First-principles data

compound; space group; functional; shear modulus [GPa]; Young's modulus [GPa]
NiLi4Si2O7; Cc, no. 9; r²SCAN+U; 43; 111